{"formula": "unmodified silver (111)", "case": "ordered monolayer of the thiol C11H24OS (R-SH → RS* + ½ H2, R = 11-hydroxyundecyl), 4.63 molecules/nm², 1 per cell", "xc": "optB88-vdW on rev-vdW-DF2 geometries", "remark": "not checked against measurements; without the metal adatoms that real thiolates bind", "average reaction energy per adsorbate (uncoated surface and gas as reference, negative = favourable) [eV]": -2.07}
{"formula": "unmodified copper (100)", "case": "ordered monolayer of the carboxylic acid C12H22O2 (R-COOH → RCOO* + ½ H2, R = undec-10-enyl), 4.51 molecules/nm², 2 per cell", "xc": "rev-vdW-DF2", "remark": "not checked against measurements", "average reaction energy per adsorbate (uncoated surface and gas as reference, negative = favourable) [eV]": -1.74, "area-normalized reaction energy with respect to the uncoated substrate and the vapor (negative values favorable) [eV/nm²]": -7.8, "substrate work function before coating [eV]": 4.81}
{"formula": "WO₃(001) (monoclinic, clean surface)", "case": "ordered monolayer of the carboxylic acid C7H5F9O2 (R-COOH → RCOO* + H*, R = 1H,1H,2H,2H-perfluorohexyl, H* on a surface anion), 1.84 molecules/nm², 1 per cell", "xc": "r2SCAN+rVV10 on rev-vdW-DF2 geometries", "remark": "not checked against measurements; protons moved, so the layer isn't quite the equation's product", "average reaction energy per adsorbate (uncoated surface and gas as reference, negative = favourable) [eV]": -1.88}
{"formula": "unmodified iridium (111)", "case": "ordered monolayer of the phosphonic acid C6H7O3P (R-PO(OH)2 → RPO3H* + ½ H2, R = phenyl), 3.93 molecules/nm², 2 per cell", "xc": "rev-vdW-DF2", "remark": "not checked against measurements; a thicker slab probably binds a little more strongly", "average reaction energy per adsorbate (uncoated surface and gas as reference, negative = favourable) [eV]": -1.67, "area-normalized reaction energy with respect to the uncoated substrate and the vapor (negative values favorable) [eV/nm²]": -6.5}
{"formula": "Si(111), with one OH on each top Si atom", "case": "ordered monolayer of the aminosilane C10H17NSi (O-H* + R-SiMe2(NMe2) → O-SiMe2R* + HNMe2, R = phenyl), 2.61 molecules/nm², 2 per cell", "xc": "rev-vdW-DF2", "remark": "not checked against measurements", "average reaction energy per adsorbate (uncoated surface and gas as reference, negative = favourable) [eV]": -0.92, "area-normalized reaction energy with respect to the uncoated substrate and the vapor (negative values favorable) [eV/nm²]": -2.4}
{"formula": "4H-SiC(0001), with one OH on each top Si atom", "case": "ordered monolayer of the aminosilane C15H35NOSi (O-H* + R-SiMe2(NMe2) → O-SiMe2R* + HNMe2, R = 11-hydroxyundecyl), 2.04 molecules/nm², 1 per cell", "xc": "BEEF-vdW on rev-vdW-DF2 geometries", "remark": "not checked against measurements; on the hexagonally stacked one of this polytype's two terraces; the reference surface relaxed to a lower form", "average reaction energy per adsorbate (uncoated surface and gas as reference, negative = favourable) [eV]": -0.69}
{"formula": "ZrO₂(001) (monoclinic, clean surface)", "case": "ordered monolayer of the phosphonic acid C10H6F17O3P (R-PO(OH)2 → RPO3H* + H*, R = 1H,1H,2H,2H-perfluorodecyl, H* on a surface anion), 3.73 molecules/nm², 1 per cell", "xc": "optB88-vdW on rev-vdW-DF2 geometries", "remark": "not checked against measurements; the surface may rebuild to a lower form", "average reaction energy per adsorbate (uncoated surface and gas as reference, negative = favourable) [eV]": -4.61}
{"formula": "clean wurtzite ZnO(10-10)", "case": "ordered monolayer of the amine C18H39N (R-NH2 → RNH2*, R = octadecyl), 4.47 molecules/nm², 3 per cell", "xc": "optB88-vdW on rev-vdW-DF2 geometries", "remark": "not checked against measurements", "average reaction energy per adsorbate (uncoated surface and gas as reference, negative = favourable) [eV]": -3.43}
{"formula": "bare Nb(110)", "case": "ordered monolayer of the carboxylic acid C19H38O2 (R-COOH → RCOO* + ½ H2, R = octadecyl), 4.34 molecules per nm², 1 per cell", "xc": "r2SCAN+rVV10 on rev-vdW-DF2 geometries", "remark": "not checked against measurements; a carboxylate has bent over, and binds through its carbon too", "average reaction energy per adsorbate (uncoated surface and gas as reference, negative = favourable) [eV]": -4.84}
{"formula": "unmodified RuAl (110) surface", "case": "ordered monolayer of the phosphonic acid C18H39O3P (R-PO(OH)2 → RPO3H* + ½ H2, R = octadecyl), 3.99 molecules/nm², 1 per cell", "xc": "BEEF-vdW on rev-vdW-DF2 geometries", "remark": "not checked against measurements; r2SCAN+rVV10's magnetism here may be an artefact", "average reaction energy per adsorbate (uncoated surface and gas as reference, negative = favourable) [eV]": -2.61, "substrate work function before coating [eV]": 4.90}
{"formula": "unmodified ZrN (100) surface", "case": "ordered monolayer of the thiol C4H10S (R-SH → RS* + ½ H2, R = butyl), 4.77 molecules/nm², 1 per cell", "xc": "r2SCAN+rVV10 on rev-vdW-DF2 geometries", "remark": "not checked against measurements", "average reaction energy per adsorbate (uncoated surface and gas as reference, negative = favourable) [eV]": -2.33, "substrate work function before coating [eV]": 2.28}
{"formula": "unmodified ruthenium (0001)", "case": "ordered monolayer of the carboxylic acid C7HF5O2 (R-COOH → RCOO* + ½ H2, R = pentafluorophenyl), 3.17 molecules/nm², 2 per cell", "xc": "rev-vdW-DF2", "remark": "not checked against measurements", "average reaction energy per adsorbate (uncoated surface and gas as reference, negative = favourable) [eV]": -1.80, "area-normalized reaction energy with respect to the uncoated substrate and the vapor (negative values favorable) [eV/nm²]": -5.7, "substrate work function before coating [eV]": 5.36}
{"formula": "bare tetragonal SrTiO3(001), TiO2-ended", "case": "ordered monolayer of the phosphonic acid C6H7O3P (R-PO(OH)2 → RPO3H* + H*, R = phenyl, H* on a surface anion), 3.3 molecules per nm², 1 per cell", "xc": "optB88-vdW on rev-vdW-DF2 geometries", "remark": "not checked against measurements", "average reaction energy per adsorbate (uncoated surface and gas as reference, negative = favourable) [eV]": -3.60}
{"formula": "bare CoSi2(111), ending in a Si-Co-Si trilayer", "case": "ordered monolayer of the carboxylic acid C19H38O2 (R-COOH → RCOO* + ½ H2, R = octadecyl), 4.1 molecules per nm², 2 per cell", "xc": "optB88-vdW on rev-vdW-DF2 geometries", "remark": "not checked against measurements", "average reaction energy per adsorbate (uncoated surface and gas as reference, negative = favourable) [eV]": -3.28}
{"formula": "monoclinic HfO₂(-111), hydroxylated with 2.3 singly coordinated (terminal) OH and 2.3 bridging OH per nm²", "case": "ordered monolayer of the silanetriol C4H12O3Si (O-H* + R-Si(OH)3 → O-Si(OH)2R* + H2O, R = butyl), 4.58 molecules/nm², 2 per cell", "xc": "optB88-vdW on rev-vdW-DF2 geometries", "remark": "not checked against measurements; the silanes aren't cross-linked", "average reaction energy per adsorbate (uncoated surface and gas as reference, negative = favourable) [eV]": -1.58}
{"formula": "unmodified gold (111)", "case": "ordered monolayer of the carboxylic acid C12H24O2 (R-COOH → RCOO* + ½ H2, R = undecyl), 5.49 molecules/nm², 2 per cell", "xc": "rev-vdW-DF2", "remark": "not checked against measurements; without the herringbone reconstruction", "average reaction energy per adsorbate (uncoated surface and gas as reference, negative = favourable) [eV]": -0.64, "area-normalized reaction energy with respect to the uncoated substrate and the vapor (negative values favorable) [eV/nm²]": -3.5, "substrate work function before coating [eV]": 5.47}
{"formula": "bare AlN(10-10)", "case": "ordered monolayer of the carboxylic acid C5H10O2 (R-COOH → RCOO* + H*, R = butyl, H* on a surface anion), 4.32 molecules per nm², 2 per cell", "xc": "rev-vdW-DF2", "remark": "not checked against measurements", "average reaction energy per adsorbate (uncoated surface and gas as reference, negative = favourable) [eV]": -4.23, "area-normalized reaction energy with respect to the uncoated substrate and the vapor (negative values favorable) [eV/nm²]": -18.3}
{"formula": "bare Al(111)", "case": "ordered monolayer of the amine C18H39N (R-NH2 → RNH2*, R = octadecyl), 3.63 molecules per nm², 1 per cell", "xc": "BEEF-vdW on rev-vdW-DF2 geometries", "remark": "not checked against measurements; a thicker slab binds a little more weakly", "average reaction energy per adsorbate (uncoated surface and gas as reference, negative = favourable) [eV]": -1.77}
{"formula": "unmodified tantalum (110)", "case": "ordered monolayer of the phosphonic acid C11H25O3P (R-PO(OH)2 → RPO3H* + ½ H2, R = undecyl), 3.72 molecules/nm², 2 per cell", "xc": "rev-vdW-DF2", "remark": "not checked against measurements", "average reaction energy per adsorbate (uncoated surface and gas as reference, negative = favourable) [eV]": -3.96, "area-normalized reaction energy with respect to the uncoated substrate and the vapor (negative values favorable) [eV/nm²]": -14.7, "substrate work function before coating [eV]": 5.02}
{"formula": "unmodified platinum (111)", "case": "ordered monolayer of the alkyne C10H18 (R-C≡CH → RCC* + ½ H2, R = octyl), 3.75 molecules/nm², 1 per cell", "xc": "r2SCAN+rVV10 on rev-vdW-DF2 geometries", "remark": "not checked against measurements", "average reaction energy per adsorbate (uncoated surface and gas as reference, negative = favourable) [eV]": -2.15, "substrate work function before coating [eV]": 5.85}
{"formula": "bare rutile GeO2(110)", "case": "ordered monolayer of the amine C18H39N (R-NH2 → RNH2*, R = octadecyl), 4.2 molecules per nm², 3 per cell", "xc": "r2SCAN+rVV10 on rev-vdW-DF2 geometries", "remark": "not checked against measurements; sensitive to the slab's thickness; not every molecule is bonded to the surface", "average reaction energy per adsorbate (uncoated surface and gas as reference, negative = favourable) [eV]": -2.98}
{"formula": "bare anatase TiO₂(101) slab", "case": "ordered monolayer of the phosphonic acid C6H6F9O3P (R-PO(OH)2 → RPO3H* + H*, R = 1H,1H,2H,2H-perfluorohexyl, H* on a surface anion), 2.07 molecules/nm², 2 per cell", "xc": "BEEF-vdW on rev-vdW-DF2 geometries", "remark": "not checked against measurements", "average reaction energy per adsorbate (uncoated surface and gas as reference, negative = favourable) [eV]": -2.10}
{"formula": "unmodified MgO (100) surface", "case": "ordered monolayer of the amine C8H19N (R-NH2 → RNH2*, R = octyl), 4.55 molecules/nm², 2 per cell", "xc": "rev-vdW-DF2", "remark": "not checked against measurements", "average reaction energy per adsorbate (uncoated surface and gas as reference, negative = favourable) [eV]": -1.22, "area-normalized reaction energy with respect to the uncoated substrate and the vapor (negative values favorable) [eV/nm²]": -5.6}
{"formula": "unmodified NiAl (110) surface", "case": "ordered monolayer of the phosphonic acid C18H39O3P (R-PO(OH)2 → RPO3* + H2, R = octadecyl), 3.46 molecules/nm², 2 per cell", "xc": "optB88-vdW on rev-vdW-DF2 geometries", "remark": "not checked against measurements; the molecules pull a cation off the surface, and may etch it", "average reaction energy per adsorbate (uncoated surface and gas as reference, negative = favourable) [eV]": -5.14}